Calculations on Si-site Ca in α-silicon nitride (P31c, #159) (on the 6c site with 4 N neighbours at a mean 1.74 Å) with r²SCAN (remark: this charge state isn't settled) yield a nearest-neighbour distance dNN of Ca (neighbour: N), charge +4 of 2.37 Å, an off-center distance of the Ca dopant, charge state +4 of 2.11 Å, a nearest-neighbour distance dNN of Ca (neighbour: N), charge +2 of 2.27 Å, an off-center distance of the Ca dopant, charge state +2 of 2.17 Å, a nearest-neighbour distance dNN of Ca (neighbour: N), charge -1 of 2.27 Å and an off-center distance of the Ca dopant, charge state -1 of 2.04 Å.

Calculations on a Ga atom (neighbours O at 1.84, 1.86 and 1.87 Å; H at 1.57 Å; nearest metal Ga at 2.97 Å; 1.57 Å from the defect) at an O vacancy holding one H (charge -1; as H on metal; the missing O was bonded to 3 Ga; nearest metals Ga at 1.8 Å, Ga at 1.9 Å, Ga at 2.3 Å, Zn at 3.1 Å and Zn at 3.2 Å) in amorphous Ga-Zn oxide (Ga:Zn = 1:1) with r²SCAN ΔSCF (remark: not checked against measurements; a learned potential made the glass; metals trap two of the electrons, and in HSE06 such forms are almost never as stable as charge +1; without the cell's charged background, about 0.2 eV higher per unit of positive charge) yield a Ga 2p XPS binding energy shift vs. the mean over Ga atoms in the defect-free film of -0.06 eV.

Calculations on tetrakis(ethylmethylamido)hafnium adsorbed on a full inhibitor layer of ethanol (bound by EtOH → C2H5O* + ½ H2; 4.7 per nm²), less one molecule per cell, on bare Cu(111) (1.48 nm² cell) with r²SCAN+rVV10 (remark: not checked against measurements) yield a molecular adsorption energy, E(surface + molecule) − E(surface) − E(molecule) of -0.96 eV.

With transition-state theory on r²SCAN+rVV10, we obtain for the reaction CHO2* + H2 → HCOOH + H* at a full inhibitor layer of HCOOH (bound by HCOOH + OH* → CHO2* + H2O; 4.1 per nm²) on a-SiO₂ (4.1 OH/nm²) (1.45 nm² cell, gas at 10 Pa) (remark: this method missed its lab check on layers' densities and losses; one patch of a glass that a learned potential made; the slab has a lower form) a log10 of the first-order rate constant for desorption of the gaseous product in s⁻¹ at 250 °C of 11.9 and a log10 of the reaction probability per impingement at T = 250 °C of -13.8.

Calculations on the reaction RhH(PF3)4(g) + 1/4 CH3CH2OH(g) → Rh(s) + 4 PF3(g) + 1/2 CH4(g) + 1/4 H2O(g) with r²SCAN+rVV10//rev-vdW-DF2 (remark: this method missed its lab check, putting depositions too far uphill) yield a reaction energy (electronic) of 2.32 eV, a ΔrG at 200 °C, pi = 1 bar for every gas of -0.46 eV, a ΔrG at 300 °C, pi = 1 bar for every gas of -1.00 eV and a ΔrG at 400 °C, pi = 1 bar for every gas of -1.52 eV.

Calculations on O interstitial in amorphous InGaZnO₄ (at a site where it rests at charge 0 as a peroxide ion, with O bonded to Ga at 1.86 Å, and O bonded to Zn at 2.01 Å, In at 2.15 Å) with HSE (remark: a learned potential made the glass; not checked against measurements, and a related check on crystals missed; a single hole may be bound too weakly; one site in one model) yield a (0/−1) thermodynamic transition level below the conduction band edge of 0.50 eV, a (−1/−2) thermodynamic transition level below the conduction band edge of 1.37 eV, a (0/−1) thermodynamic transition level above the valence band edge of 2.07 eV and a (−1/−2) thermodynamic transition level above the valence band edge of 1.20 eV.

With rev-vdW-DF2, we obtain for the reaction MoF6* + H* → MoF5* + HF* on Mo(111) (remark: this method puts whole depositions too far uphill) an energy change of the surface reaction, each species adsorbed on its own of -0.85 eV.

Calculations on NEt3 adsorbed on bare θ-TaN(0001), ending in Ta (coverage 1.12 per nm², intact) with rev-vdW-DF2 (remark: the same calculation in r2SCAN+rVV10 missed its lab check; the surface is metastable, as it has a lower form) yield an adsorption energy (negative if bound) of -1.01 eV.

Calculations on the gas-phase dissociation Nb(NtBu)Cl2 → NbCl2 + NtBu with PBE0-D3(BJ)//ωB97X-D3(BJ) (remark: not checked against measurements) yield a BDE(0 K) of 5.21 eV.

Calculations on the elementary step MoF₆* → MoF₅* + F* on Si-terminated MoSi₂(101̄1) (hexagonal phase) with rev-vdW-DF2 (remark: this method missed its lab check; the surface itself rearranges) yield an ETS − EIS, with the adsorbed reactant as initial state of 0.50 eV and a saddle-point energy with respect to the gaseous reactant of -1.32 eV.

Calculations on an In atom (neighbours O at 2.10, 2.11, 2.12, 2.16 and 2.32 Å; nearest metal Zn at 3.07 Å) in a-In–Ga–Zn–O with cation ratio In:Ga:Zn = 2:1:2 (defect-free, quenched sample 1) with LAK ΔSCF on r²SCAN geometries (remark: not checked against measurements; a learned potential made the glass) yield an In 3d XPS binding energy shift vs. the mean over In atoms in the defect-free film of -0.21 eV.

Calculations on GaN (wurtzite), Y content 8.33% of cation sites (stress-free, one quasi-random Ga44Y4N48 cell) with HSE (remark: not checked against measurements) yield a κ⊥ (static, perpendicular to c, fixed strain) of 9.79 and an ε33^S (static) of 11.28.

Calculations on bis(cyclopentadienyl)ruthenium adsorbed on a full inhibitor layer of acetylacetone (enol) (bound by Hacac → C5H7O2* + ½ H2; 3.4 per nm²) on TiN(100) (clean surface) (1.78 nm² cell) with optB88-vdW//r²SCAN+rVV10 (remark: not checked against measurements) yield a molecular adsorption energy, E(surface + molecule) − E(surface) − E(molecule) of -0.72 eV.

With r²SCAN+rVV10, we obtain for the reaction Ru(EtCp)2 → C14H17Ru* + H* (by C-H scission; Ru(EtCp)2 = bis(ethylcyclopentadienyl)ruthenium) at a full inhibitor layer of methanesulfonic acid (bound by MeSO3H → CH3SO3* + ½ H2; 5.7 per nm²), less one molecule per cell, on bare Ru(0001) (1.57 nm² cell) a TS bond length of the reacting C–H pair of 1.85 Å, a TS bond length of the reacting H–Ru pair of 1.66 Å and a TS bond length of the reacting C–Ru pair of 2.28 Å.

With RPBE ΔSCF on r²SCAN+rVV10 geometries, we obtain for a C atom (in CH3N; bonded to 3 H and N) of the adsorbed product of the step NMe2* → NMe* + CH3* (earlier: NMe2 is adsorbed alone) on bare Ir(111) surface (coverage 0.98 per nm²) (remark: its lab check passed, but had no case like this; the product may have lower forms) a BE(C 1s) relative to the Fermi edge with single-line experimental calibration of 285.04 eV.

With PW6B95-D3(BJ)//ωB97X-D3(BJ), we obtain for the gas-phase oxidative addition Pt(PF3)3 + H2O → PtH(OH)(PF3)3 (remark: the same calculation in ωB97M-V missed its lab check on transition metals' reaction enthalpies; a species has a lower, rearranged form) an enthalpy change from reactants to products at 298 K of 107.3 kJ mol⁻¹.